First-principles data

Crystal; System; Functional; Remark; A_iso(¹¹⁵In) [MHz]; ¹¹⁵In dipolar hyperfine coupling T (A∥ = A_iso + 2T) [MHz]
bixbyite In₂O₃; Cu_In center, charge -1, spin 1/2, on the In site with 6 O at a mean 2.19 Å, about C2 symmetry, nucleus: In with 6 O at 2.15 to 2.23 Å, 3.29 Å from the atom with the most spin, mean of 2 alike; DD-PBE0 on HSE06 geometries; the isotropic part lacks core polarization; -28.1; 0.49